{"formula": "wurtzite zinc(II) selenide (10-10)", "sg": "P63mc, no. 186", "case": "slab thickness = 10.3 Å", "xc": "HSE06+D3(BJ)", "CBM depth below vacuum [eV]": 3.40, "experiment": "ZnSe (cubic, F-43m): electron affinity 4.09 eV"}
{"formula": "wurtzite AlP", "sg": "P63mc", "case": "(11-20) surface, 7.7 Å film", "xc": "HSE06@PBE", "CBM depth below vacuum [eV]": 3.71}
{"formula": "Ir2SbAsS2 (001)", "sg": "P21, no. 4", "case": "slab thickness = 17.7 Å", "xc": "r2SCAN meta-GGA", "CBM depth below vacuum [eV]": 4.51}
{"formula": "SrF2", "case": "(111) film, about 10 Å thick, with Cl for the outermost F", "xc": "r2SCAN meta-GGA", "CBM depth below vacuum [eV]": 3.13}
{"formula": "Al2TeSe", "case": "two-dimensional crystal", "xc": "HSE06@PBE", "CBM depth below vacuum [eV]": 3.40}
{"formula": "PbZnS2 (11-20)", "sg": "R3m, no. 160", "case": "slab thickness = 3.9 Å", "xc": "DFT (PBEsol)", "CBM depth below vacuum [eV]": 3.38}
{"formula": "Sr2MgB2O6 (100)", "sg": "C2/m, no. 12", "case": "slab thickness = 12.0 Å", "xc": "DFT (PBEsol)", "CBM depth below vacuum [eV]": 1.08}
{"formula": "disilicon dinitride oxide", "case": "(110)-oriented film, thickness: approx. 14 Å", "xc": "revPBE+D3", "CBM depth below vacuum [eV]": 2.72}
{"formula": "niobium(V) oxide", "case": "neutral niobium-site vacancy (5-fold site) in a sheet, 28 atoms/cell", "xc": "r2SCAN meta-GGA", "remark": "doubtful", "CBM depth below vacuum [eV]": 9.04}
{"formula": "hexagonal gallium(II) telluride", "case": "two-dimensional crystal, 1L", "xc": "r2SCAN+D3(BJ)", "CBM depth below vacuum [eV]": 3.74}
{"formula": "SnPtS2Se2", "sg": "Pm", "case": "sheet, 3 layers", "xc": "PBE+D3(BJ)", "remark": "doubtful", "CBM depth below vacuum [eV]": 5.37}
{"formula": "GeC", "case": "sheet", "xc": "SCAN", "CBM depth below vacuum [eV]": 2.79}
{"formula": "Cd5SSe2Te2 (11-20)", "sg": "R3m, no. 160", "case": "slab thickness = 8.9 Å", "xc": "DFT (PBEsol)", "CBM depth below vacuum [eV]": 4.32}
{"formula": "platinum(IV) sulfide", "sg": "P-3m1, no. 164", "case": "two-dimensional crystal, 4-layer stack", "xc": "PBE+D3(BJ)", "CBM depth below vacuum [eV]": 4.86}
{"formula": "ZnInAlO4", "sg": "R3m", "case": "(11-20) surface, 4.9 Å film", "xc": "HSE03", "CBM depth below vacuum [eV]": 4.04}
{"formula": "gray tin (tin)", "case": "(110) surface, 4.7 Å thick hydrogen-passivated film", "xc": "r2SCAN meta-GGA", "CBM depth below vacuum [eV]": 3.61}
{"formula": "MoSeTe", "sg": "P-3m1, no. 164", "case": "two-dimensional crystal, 3-layer stack", "xc": "rev-vdW-DF2", "remark": "doubtful", "CBM depth below vacuum [eV]": 3.90}
{"formula": "CsI", "case": "(110) film, about 11 Å thick, with Tl for the outermost Cs", "xc": "DFT-LDA", "CBM depth below vacuum [eV]": 3.38}
{"formula": "AlGa5Se3S3", "case": "two-dimensional crystal", "xc": "PBE+D3", "remark": "doubtful", "CBM depth below vacuum [eV]": 3.67}
{"formula": "WMoTe4", "case": "two-dimensional crystal", "xc": "LAK", "CBM depth below vacuum [eV]": 3.58}
{"formula": "HgGaAlO4 (11-20)", "sg": "R3m, no. 160", "case": "slab thickness = 6.3 Å", "xc": "DFT (PBEsol)", "CBM depth below vacuum [eV]": 4.87}
{"formula": "Sr2ZrTiO6 (100)", "sg": "I4/m, no. 87", "case": "slab thickness = 11.2 Å", "xc": "DFT (PBEsol)", "CBM depth below vacuum [eV]": 3.16}
{"formula": "BiCuSeO (100)", "sg": "P4/nmm, no. 129", "case": "slab thickness = 4.0 Å", "xc": "DFT (PBE)", "CBM depth below vacuum [eV]": 3.48}
{"formula": "cadmium(II) chloride", "sg": "R-3m, no. 166", "case": "two-dimensional crystal, 1L", "xc": "HSE06@PBE", "CBM depth below vacuum [eV]": 3.70}